DFT results

We ran r2SCAN on the (1 1 0) facet of Fe₅Al₄Si (P4/mmm, #123) (6.0 Å slab) and found that its magnetization M is 0.99 Bohr magnetons per atom.

When the (1 1 0) facet of beryllium oxide (F4̄3m, #216) (13.4 Å slab) is calculated with Tersoff (force field), the specific surface energy is 0.88 J/m².

When a vanadium substitutional on niobium (site 1 of 2) in TaNb₂WCo₁₂ (P3m1, #156) (on 1 of 6 sublattice sites) is calculated with r2SCAN, the lattice parameter along the a axis is 5.087 Å, the c lattice constant is 8.174 Å, the mean dopant-site bond length (CN = 12) is 2.516 Å and the relative change in volume per atom is -0.780 %.

When the (1 0 0) facet of ScRuNiSi₂ (I4̄m2, #119) (5.8 Å slab) is calculated with r2SCAN, the WF is 4.52 eV.

We ran r2SCAN on CoAg₂Ni₆Cu₆ (Fmm2, #42) and found that its volume is 11.9 Å³ per atom.

We ran r²SCAN+SOC on the (0 0 1) facet of Y₂GaTe (Cmcm, #63) (10.3 Å slab) and found that its WF is 3.03 eV.

When CsScMnBr₆ (P312, #149) is calculated with r²SCAN0, the theoretical largest gap near EF is 5.227 eV, the theoretical electronic gap between occupied and empty levels is 5.227 eV and the highest spin magnetic moment among all atomic sites is 4.611 μ_B.

When the (100) surface of TaCoNi (I4mm) (7.8 Å film) is calculated with PBEsol, the specific surface energy is 2.98 J/m².

When the (0 0 1) facet of CsAuTe₂Se (C2/c, #15) (11.4 Å slab) is calculated with LDA, the electron affinity (EA) is 3.92 eV.

When a slab cut parallel to the (100) plane of Ca₂Ir₂In (film thickness ~10 Å, plane indexed on the ordered lattice, Sr replacing the outermost Ca atoms) is calculated with HSE06, the density of states within about 0.2 eV of the Fermi energy is 0.367 states/eV per atom.

We ran SG4 on the point defect Si_Ga (5-fold site) in SrPtGa₃ (C2/c, #15) (on 1 of 18 sublattice sites) and found that its density of states within about 0.4 eV of the Fermi energy is 0.338 states/eV per atom.

When the (1 0 0) facet of Pt₂ZnGa₂ (P4/mbm, #127) (6.9 Å slab) is calculated with HSE06, the WF is 4.65 eV.

We ran PBEsol on the point defect Ge_S in zinc-blende beryllium sulfide (on 1 of 27 sublattice sites) and found that its total spin moment ms of the cell is 2 μ_B and its highest spin magnetic moment among all atomic sites is 0.436 μ_B.

When the (0 1 0) facet of In₃AsS₃ (Cm, #8) (4.0 Å slab) is calculated with LDA (remark: doubtful), the electron affinity (EA) is 4.60 eV.

We ran r2SCAN on Mo₂Zn (P3̄m1, #164) and found that its formation energy per atom is 0.06 eV per atom.

We ran MS0 on the point defect V_Ge (q = 0) (5-fold site) in La₂Zn₄SnGe₃ (P4̄m2, #115) (supercell size: 30 atoms) and found that its density of states within about 0.4 eV of the Fermi energy is 0.298 states/eV per atom.

When the (0 0 1) facet of Cu₂Al (I4₁/amd, #141) (11.1 Å slab) is calculated with PBEsol (remark: doubtful), the WF is 4.52 eV.

We ran r2SCAN on Nb5WGa2 (P-4m2) and found that its density of states within about 0.4 eV of the Fermi energy is 1.056 states/eV per atom and its formation energy referenced to the Pm3̄n phases of W₃Ga and Nb₃Ga is 3.944 meV/atom.

When the point defect N_O in Fr₂NiO₂ (I4/mmm, #139) (on 1 of 10 sublattice sites) is calculated with HSE06, the theoretical electronic gap between occupied and empty levels is 1.825 eV, the total spin moment ms of the cell is 9 μ_B and the highest spin magnetic moment among all atomic sites is 1.409 μ_B.

We ran mTASK on the point defect Pb_In in Ge₂BiInTe₅ (P3m1, #156) (on 1 of 4 sublattice sites) and found that its density of states within about 0.4 eV of the Fermi energy is 0.165 states/eV per atom.

We ran SevenNet-l3i5+D3(BJ) (machine-learned potential) on the point defect V_Cl (q = 0) in NbSe₂ICl (P1̄, #2) (30-atom supercell, referenced to the pure elements) and found that its defect formation energy is 2.20 eV.

When the (0 0 1) facet of LaIrIn₂ (Cmcm, #63) (12.2 Å slab) is calculated with r2SCAN, the WF is 3.90 eV.

When the (0001) facet of Pd₃In (P6₃/mmc, #194) (15.9 Å slab) is calculated with MS-PBEl (remark: doubtful: it includes the strain energy of another functional's geometry), the specific surface energy is 1.25 J/m².

When rutile MgF2 (P42/mnm) is calculated with HSE06, the lattice parameter along the a axis is 4.641 Å, the c lattice constant is 3.054 Å, the crystallographic density Dx is 3.145 g/cm3, the mean NN distance is 1.992 Å and the minimum distance between any two atoms is 1.992 Å. Experiment gives MgF2 (P42/mnm) a = 4.623, c = 3.052 Å (tetragonal, 298 K) and a density of 3.148 g/cm³ (sellaite).